According to r²SCAN+U, MnV(PO4)2F2 (P-1, #2) has a nearest neighbours (P–O) of 1.52 Å, a nearest neighbours (V–F) of 1.82 Å and a nearest neighbours (Mn–O) of 1.90 Å.
According to DFT (r2SCAN), Hf2NiCu3Ga2 (P3m1, #156) has a nearest neighbours (Ni–Ga) of 2.45 Å, a nearest neighbours (Cu–Ga) of 2.48 Å, a nearest neighbours (Hf–Ni) of 2.62 Å and a nearest neighbours (Hf–Cu) of 2.64 Å.
At the DFT (r2SCAN) level, MnFeZn2 (Cmmm, #65) shows a nearest neighbours (Mn–Fe) of 2.62 Å and a nearest neighbours (Zn–Zn) of 2.62 Å.
At the r²SCAN+rVV10 level, Cs4La3PaS8 (R-3m, #166) shows a nearest neighbours (Pa–S) of 2.80 Å, a nearest neighbours (La–S) of 2.90 Å and a nearest neighbours (Cs–S) of 3.48 Å.
According to DFT (r2SCAN), Pd6AgZn2 (Fmmm, #69) has a nearest neighbours (Pd–Zn) of 2.64 Å and a nearest neighbours (Pd–Ag) of 2.69 Å.
According to DFT (r2SCAN), La2CuGa10 (I4/mmm, #139) has a nearest neighbours (Ga–Ga) of 2.45 Å, a nearest neighbours (Cu–Ga) of 2.55 Å and a nearest neighbours (La–Ga) of 3.30 Å.
According to DFT (r2SCAN), KCoVS3 (P21/m, #11) has a nearest neighbours (Co–S) of 2.21 Å, a nearest neighbours (V–S) of 2.41 Å and a nearest neighbours (K–S) of 3.12 Å.
According to DFT (r2SCAN), NaLiPaS3 (P21/m, #11) has a nearest neighbours (Li–S) of 2.53 Å, a nearest neighbours (Pa–S) of 2.62 Å and a nearest neighbours (Na–S) of 2.83 Å.
According to DFT (r2SCAN), Ni2RhPdGe2 (P4mm, #99) has a nearest neighbours (Ni–Ge) of 2.37 Å, a nearest neighbours (Pd–Ge) of 2.44 Å and a nearest neighbours (Rh–Ge) of 2.44 Å.
At the DFT (r2SCAN) level, Y2FeCoGe2C (Cm, #8) shows a nearest neighbours (Fe–C) of 1.77 Å, a nearest neighbours (Co–C) of 1.78 Å, a nearest neighbours (Co–Ge) of 2.36 Å, a nearest neighbours (Fe–Ge) of 2.36 Å and a nearest neighbours (Y–C) of 2.59 Å.
At the DFT (r2SCAN) level, Ba6PdAu (R-3, #148) shows a nearest neighbours (Ba–Pd) of 3.19 Å and a nearest neighbours (Ba–Au) of 3.29 Å.
According to r²SCAN+rVV10, Y6PdTe5 (C2/m, #12) has a nearest neighbours (Y–Pd) of 2.78 Å and a nearest neighbours (Y–Te) of 3.08 Å.
According to DFT (r2SCAN), SrY2Rh9 (R-3m, #166) has a nearest neighbours (Rh–Rh) of 2.62 Å, a nearest neighbours (Y–Rh) of 3.01 Å and a nearest neighbours (Sr–Rh) of 3.05 Å.
At the r²SCAN+rVV10 level, Li2Tl2GeTe4 (Fmm2) shows a nearest neighbours (Ge–Te) of 2.60 Å, a nearest neighbours (Li–Te) of 2.72 Å and a nearest neighbours (Li–Tl) of 3.49 Å.
At the r²SCAN+rVV10 level, NaPb2BiBr8 (P2/m) shows a nearest neighbours (Bi–Br) of 2.87 Å, a nearest neighbours (Pb–Br) of 2.93 Å and a nearest neighbours (Na–Br) of 2.95 Å.
According to DFT (r2SCAN), KMg2Cl5 (Cmcm, #63) has a nearest neighbours (Mg–Cl) of 2.43 Å and a nearest neighbours (K–Cl) of 3.09 Å.
At the r²SCAN+rVV10 level, FrNa2Bi (Pmmn, #59) shows a nearest neighbours (Na–Bi) of 3.21 Å and a nearest neighbours (Fr–Na) of 4.09 Å.
According to r²SCAN+rVV10, AgAu2Te4 (I41/a) has a nearest neighbours (Au–Te) of 2.68 Å and a nearest neighbours (Ag–Te) of 2.84 Å.
According to DFT (r2SCAN), NaCm2F8 (C2/m) has a nearest neighbours (Cm–F) of 2.27 Å, a nearest neighbours (Na–F) of 2.27 Å and a nearest neighbours (F–F) of 2.35 Å.
According to DFT (r2SCAN), Pd3Se2 (C2/c) has a nearest neighbours (Pd–Se) of 2.45 Å.
According to DFT (r2SCAN), ScMnGa (P63/mmc, #194) has a nearest neighbours (Mn–Ga) of 2.58 Å and a nearest neighbours (Sc–Mn) of 3.00 Å.
According to r²SCAN+U, InCrO3 (R-3, #148) has a nearest neighbours (Cr–O) of 2.01 Å and a nearest neighbours (In–O) of 2.10 Å.
At the DFT (r2SCAN) level, Pd6CuIn (P4/mmm, #123) shows a nearest neighbours (Pd–Cu) of 2.71 Å, a nearest neighbours (Pd–Pd) of 2.71 Å and a nearest neighbours (Pd–In) of 2.79 Å.
According to DFT (r2SCAN), yttrium chromate(VI) (Fddd, #70) has a nearest neighbours (Cr–O) of 1.61 Å and a nearest neighbours (Y–O) of 2.24 Å.
According to DFT (r2SCAN), Hf2C (Pnma) has a nearest neighbours (Hf–C) of 2.26 Å.
According to DFT (r2SCAN), La2Pd4AgAs3 (P-4m2, #115) has a nearest neighbours (Pd–As) of 2.43 Å, a nearest neighbours (Pd–Ag) of 2.60 Å and a nearest neighbours (La–As) of 3.30 Å.
At the DFT (r2SCAN) level, Sc2MgRh3 (P4/mmm, #123) shows a nearest neighbours (Sc–Rh) of 2.72 Å and a nearest neighbours (Mg–Rh) of 2.74 Å.
According to DFT (r2SCAN), BaSr2Au6 (P6/mmm, #191) has a nearest neighbours (Au–Au) of 2.72 Å, a nearest neighbours (Sr–Au) of 3.41 Å and a nearest neighbours (Ba–Au) of 3.43 Å.
According to DFT (r2SCAN), La5AgZn4 (P4/mmm) has a nearest neighbours (La–Zn) of 3.24 Å and a nearest neighbours (La–Ag) of 3.31 Å.
At the r²SCAN+rVV10 level, AuNb2Te4 (C2/m, #12) shows a nearest neighbours (Au–Te) of 2.72 Å and a nearest neighbours (Nb–Te) of 2.76 Å.
According to r²SCAN+rVV10, Te5Br2 (C2/c, #15) has a nearest neighbours (Te–Te) of 2.82 Å and a nearest neighbours (Te–Br) of 2.96 Å.
At the DFT (r2SCAN) level, La6CoAu2 (P21/c) shows a nearest neighbours (La–Co) of 2.64 Å and a nearest neighbours (La–Au) of 3.09 Å.